[r²SCAN+SOC] AuAgIn3Sn (Pmm2), at 4.5 GPa: density of states N(E) averaged over approximately E_F ± 0.2 eV = 0.336 states/eV per atom